First-principles data

Q: What does r2SCAN give for the (010) surface of LaSbP2 [Cm] (15.9 Å film)?
A: The VBM depth below vacuum is 4.4 eV.

Q: What does PBEsol give for a silicon atom occupying a phosphorus lattice site (Si_P) (site 2 of 2) in B7N5P2 [R3m, rhombohedral] (25% Si doping)?
A: The electronic density of states near the Fermi level (within about 0.4 eV) is 0.086 states/eV per atom.

Q: What does DSH give for BiS9SbSi3 [P63, hexagonal]?
A: The calculated Eg is 3.2 eV.

Q: What does PET-OMat-S (machine-learned potential) give for AlNi2Pt3 [Cmmm, orthorhombic] (remark: without LO-TO splitting)?
A: The ω_max(Γ) is 317 1/cm.

Task: estimate the r2SCAN result for ClIPb [P4/nmm, tetragonal].
Answer: unit-cell parameter a 4.702 Å, length of lattice vector c 8.457 Å, theoretical density 6.565 g/cc, average nearest-neighbour interatomic distance 3.166 Å and minimum interatomic distance 2.981 Å

Task: estimate the r2SCAN result for a manganese atom occupying a copper lattice site (Mn_Cu) in AgCu2PS4 [I-42m, tetragonal] (substitution level 1/8).
Answer: substitution energy E_sub 0.0 eV

Q: What does HSE06 give for Ca5Pb3 [P63/mcm]?
A: The calculated Eg is 0.0 eV.

Task: estimate the TASK result for the (110) surface of TaNiAl2 [P4/mmm] (8.0 Å film).
Answer: electronic density of states near the Fermi level (within about 0.2 eV) 0.403 states/eV per atom

Q: What does rVV10 give for Br6MnV2 [C2/m, monoclinic] (remark: not the ground state; without LO-TO splitting)?
A: The ω_max(Γ) is 234 1/cm.

Task: estimate the HISS result for a neutral palladium vacancy (V_Pd) in GaMgPdRh [F-43m, cubic] (32-atom supercell).
Answer: electronic density of states near the Fermi level (within about 0.4 eV) 0.273 states/eV per atom

Task: estimate the PBEsol result for LaLuO3 (lanthanum lutetium oxide) [C2/m, monoclinic].
Answer: CBM effective mass 1.21 mₑ

Task: estimate the PBEsol result for a neutral V vacancy (site 2 of 2) in Cs2NaVF6 [R-3m] (40-atom cell).
Answer: M_tot per cell 3 μ_B and maximum spin magnetic moment on a single atom 1.302 μ_B

Q: What does r2SCAN+SOC give for a lanthanum atom occupying a barium lattice site (La_Ba) (12-fold site) in AsBa4 [R-3m, rhombohedral] (substitution level 1/28)?
A: The electronic density of states near the Fermi level (within about 0.4 eV) is 1.168 states/eV per atom.

Task: estimate the PET-OMAD-S (machine-learned potential) result for ordered Ta0.5Nb0.5W [Fm-3m, cubic].
Answer: longitudinal sound velocity vl (polycrystalline) 4.347 km/s, transverse elastic wave velocity in the polycrystal 1.929 km/s and θD from the mean sound velocity 254.4 K

Q: What does r2SCAN give for a neutral aluminum vacancy (V_Al) (site 1 of 2) in Al2AsB4N5 [Cm, monoclinic] (24-atom supercell, referenced to the pure elements)?
A: The formation energy E_f is 4.3 eV.

Task: estimate the PBEsol result for substitutional Re on the Sn site in orthorhombic cadmium stannate (sublattice concentration 1/4) (remark: doubtful: the moment doesn't fit the electron count, so bands are partly filled on this k-mesh).
Answer: M_tot per cell 2.5 μ_B and maximum spin magnetic moment on a single atom 1.265 μ_B

Task: estimate the r2SCAN+D3(BJ) result for a niobium atom occupying a tantalum lattice site (Nb_Ta) in TaB (tantalum monoboride) [Cmcm, orthorhombic] (substitution level 1/14).
Answer: electronic density of states near the Fermi level (within about 0.4 eV) 0.198 states/eV per atom

Task: estimate the PET-OMat-S (machine-learned potential) result for ordered Mg0.75Cd0.25S [P-43m, cubic].
Answer: volume per atom 24 A^3/atom

Task: estimate the PET-OMat-S (machine-learned potential) result for a tantalum atom occupying a titanium lattice site (Ta_Ti) in c-titanium(IV) sulfide (substitution level 1/16).
Answer: substitution energy E_sub 0.5 eV

Q: What does SevenNet-0 (machine-learned potential) give for CrZn8 [I4/mmm, tetragonal]?
A: The volume per atom is 15 A^3/atom.

Q: What does HSE06 give for the (010) surface of NiAu5Cu6 [Cmmm] (11.7 Å film) (remark: doubtful: it includes the strain energy of another functional's geometry)?
A: The E_surf is 1.1 J m⁻².

Task: estimate the LDA result for a CaScSe2(10-10) slab [R-3m, rhombohedral] (thickness t = 4.5 Å) (remark: doubtful: it includes the strain energy of another functional's geometry).
Answer: E_surf 1.0 J m⁻²

Q: What does r2SCAN give for a neutral silicon vacancy (V_Si) in Ca3Ni4Si4 [I-43m, cubic] (33-atom supercell)?
A: The mean outward relaxation of the nearest neighbours around the defect is 0.284 Å and the greatest distance moved by any host atom is 0.552 Å.

Task: estimate the HSE12 result for a (10-10) film of MoSiV (~12 Å thick, indexed on the ordered crystal's axes).
Answer: vacuum work function 4.6 eV